{"compound": "RbKTe", "space_group": "P4/nmm", "method": "PBEsol", "calculated smallest direct gap [eV]": 1.822}
{"compound": "BiP₃S₆", "space_group": "P2₁/m", "method": "M06-HF", "calculated band gap [eV]": 4.92}
{"compound": "PtRhAl2", "space_group": "Fm-3m", "method": "PBEsol", "formation energy [eV/atom]": -1.00}
{"compound": "SrO₂ (strontium peroxide)", "space_group": "Cmcm", "method": "PBEsol", "density [g/cm³]": 3.865, "mean distance to the nearest neighbour [Å]": 1.825, "lattice constant a [Å]": 5.143, "lattice constant b [Å]": 8.203, "lattice constant c [Å]": 4.873, "mean distance from the Sr site to its 8 nearest neighbours [Å]": 2.532, "measured": "SrO2 (tetragonal, I4/mmm): density 4.7 g/cm³"}
{"compound": "MgCdSc₈Zr₂", "space_group": "I4/mmm", "method": "PET-OMat-S (machine-learned potential)", "volume [Å³/atom]": 23.7}
{"compound": "LiZrPtIn", "space_group": "F4̄3m", "system": "+2% biaxial strain in the (001) plane", "method": "PBEsol", "volume [Å³/atom]": 17.2}
{"compound": "PdNiGe", "space_group": "P4/nmm", "method": "PBEsol", "remark": "without LO-TO splitting", "highest zone-center phonon [cm-1]": 297}
{"compound": "BaPtInSn₂", "space_group": "Imm2", "method": "GAM", "formation energy [eV/atom]": -0.39}
{"compound": "Ta₄Au", "space_group": "Fmmm", "system": "-1% biaxial strain in the (010) plane", "method": "r²SCAN", "longest distance from Ta to its first shell of neighbours [Å]": 3.398, "strain normal to the (010) plane [%]": 1.005}
{"compound": "TaMn₂S₆", "space_group": "C2/m", "method": "r2SCAN+rVV10", "density of states within about 0.4 eV of the Fermi level [states/eV per atom]": 0.428, "spin polarisation near the Fermi level [%]": -23.85, "largest spin moment on one atom [μB]": 2.825}
{"compound": "MgSe2", "space_group": "R-3m", "system": "+2.4% biaxial strain in the (0001) plane", "method": "r²SCAN", "remark": "without LO-TO splitting", "highest zone-center phonon [cm-1]": 282}
{"compound": "Y₃LiAl₂", "space_group": "P4/mmm", "method": "PBEsol", "lowest optical phonon at the zone centre (negative if imaginary) [cm⁻¹]": 83.42}